First-principles data

compound	case	method	remark	result
non-crystalline SiO2 with 4.1 surface OH groups per square nanometer	reaction O-H* + Hf(NMe2)4 → O-Hf(NMe2)3* + HNMe2 (Hf(NMe2)4 = tetrakis(dimethylamido)hafnium) at a full inhibitor layer of butanoic acid (bound by nPrCOOH + OH* → C4H7O2* + H2O; 3.4 per nm²), 1.45 nm² cell, gas at 10 Pa	transition-state theory on optB88-vdW//r2SCAN+rVV10	not checked against measurements; an unconfirmed saddle; one patch of a glass that a learned potential made; the slab has a lower form; with estimated vibrations	Arrhenius activation energy of the reaction from the adsorbed state at 250 °C 1.30 eV; log10 of the rate constant from the adsorbed state in s⁻¹ at 250 °C -2.5; log10 of the reverse rate constant in s⁻¹ at 250 °C 3.4; log10 of the reactive sticking probability at 250 °C -11.3
amorphous Si3N4 with 4.3 NH2 and 4.3 NH per nm²	reaction PH2(tBu) → C4H10P* + H* (by P-H scission, with the H going to the surface's N, opening one of the surface's Si-N bonds; PH2(tBu) = (tert-butyl)phosphine), 1.16 nm² cell, gas at 10 Pa	transition-state theory on rev-vdW-DF2//r2SCAN+rVV10	this method missed its lab check on sticking probabilities; its edge-sharing tetrahedra may be unusually reactive; one patch of a glass that a learned potential made; the slab has a lower form	Arrhenius activation energy of the reaction from the adsorbed state at 250 °C 1.69 eV; log10 of the rate constant from the adsorbed state in s⁻¹ at 250 °C -4.9; log10 of the reverse rate constant in s⁻¹ at 250 °C 4.9; lg(r_f / s⁻¹) per site, reverse reaction excluded, T = 250 °C -13.3